At the r2SCAN+rVV10 with HSE06 band edges level, the β′-NbRu(111)/Ruddlesden-Popper Ca3Ti2O7(100) contact (remark: this method failed a lab check: a barrier's change between two metals on one substrate) shows an n-type SBH of 0.21 eV and a p-type SBH of 3.82 eV. According to r2SCAN meta-GGA, an a-Zr0.6Si0.4O2/4H-SiC stack (remark: a learned potential made the glass) has a gate dielectric density of 3.829 g/cm^3 and an ε_inf (insulator) of 3.316. According to r2SCAN+rVV10, tetragonal LaOBr(001) covered by cubic LaMg2(100) (remark: this method failed a lab check: work of separation) has a work of separation W_sep of 0.34 J m-2. At the r2SCAN+rVV10 level, HfO2(010) [Pbca] covered by bcc Nb(100) (remark: this method failed a lab check: work of separation) shows a work of separation W_sep of 2.66 J m-2. According to r2SCAN meta-GGA, the crystalline Ni3Ir/a-Al2O3 interface, with 4.5 O/nm² at the interface (remark: a learned potential made the glass) has a work function of the separated electrode of 5.966 eV and a work of adhesion W_ad for rigid separation of 1.617 J m-2. At the r2SCAN meta-GGA level, (212)-oriented NiSi contact on (001)-oriented silicon, with nitrogen substituted for silicon at the interface (0.84×10¹⁴ cm⁻²) (remark: another sort of site lies lower; the contact is strongly strained; the reference site may not be converged; an idealized interface; this method failed its lab check) shows an E(impurity at interface) − E(impurity in bulk Si) of -1.40 eV and an energy to transfer the dopant from the NiSi interior to the interface of -2.96 eV. According to r2SCAN+rVV10, cubic Cu3NbS4(110) covered by tetragonal MgF2(100) has a minimum atom–atom distance between film and substrate of 1.99 Å. According to r2SCAN+rVV10 with HSE06 band edges, the α2-Ti3Al(0001)/hexagonal Si3N4(10-10) contact (remark: this method failed a lab check: a barrier's change between two metals on one substrate) has an n-type SBH of 2.93 eV and a p-type SBH of 2.86 eV. At the dielectric-dependent PBE0 level, amorphous La0.7Be0.3O0.82N0.35 on GaSb (remark: a learned potential made the glass; this method failed its lab check) shows a theoretical band-gap energy of the gate insulator of 3.418 eV. According to a dielectric-dependent hybrid with spin–orbit coupling, the interface of PbZrO3 with SrSn0.75Ti0.25O3, coherently strained to (001)-oriented SrHfO3 has a valence band lineup (PbZrO3 measured from SrSn0.75Ti0.25O3) of 1.157 eV, a theoretical E_g(PbZrO3) of 3.520 eV and a theoretical E_g(SrSn0.75Ti0.25O3) of 4.848 eV. At the r2SCAN+rVV10 with HSE06 band edges level, P63cm GdInO3(10-10) on Cmcm InI(001) (remark: 4f levels left out) shows a valence band lineup (GdInO3 measured from InI) of -2.92 eV and a conduction band lineup (GdInO3 measured from InI) of -0.79 eV. According to r2SCAN+rVV10 with HSE06 band edges, R-3m LaSb5O12(10-14) on F-43m InP(110) has a valence band lineup (LaSb5O12 measured from InP) of -2.47 eV and a conduction band lineup (LaSb5O12 measured from InP) of 0.85 eV. According to r2SCAN meta-GGA, W in place of Ti at the interface of C49-TiSi2(010) on Si0.5Ge0.5(001) (1.62×10¹⁴ per cm²) (remark: an idealized interface; this method failed its lab check) has an energy at the Ge site in bulk Si0.5Ge0.5 relative to the main interface site of 4.35 eV, an energy at the Si site in bulk Si0.5Ge0.5 relative to the main interface site of 4.30 eV, a relative energy of a dopant substituting for Ti in the 2nd atomic layer of C49-TiSi2 (main interface site = 0) of 0.00 eV and a ΔE(X_Ti, bulk C49-TiSi2), referenced to the main interface site of 0.87 eV. At the r2SCAN+rVV10 level, the Ni2Si(210)/CuAu(101) interface shows a work of separation W_sep of 2.88 J m-2, a metal–substrate work of adhesion W_a (not exceeding 2σ_metal) of 2.81 J m-2 and an interfacial distance of 1.84 Å. At the r2SCAN with hybrid band edges level, an a-Nd0.6B0.4O1.09N0.27/GaN stack (remark: a learned potential made the glass; 4f levels left out) shows a valence band discontinuity (hole barrier) of 0.186 eV. According to r2SCAN meta-GGA, Au(001)/GaAs(001) contact with an interfacial H interstitial (1.56×10¹⁴ cm⁻²) (remark: a lone dopant may differ; an idealized interface; this method failed its lab check on Si and Ge) has an energy to transfer the dopant from the GaAs interior to the interface of -1.46 eV, an E(impurity at interface) − E(impurity in bulk Au) of -0.52 eV, a partition energy ΔE (in Au − in GaAs) of -0.95 eV and an electron Schottky barrier height shift, doped minus undoped of -0.07 eV.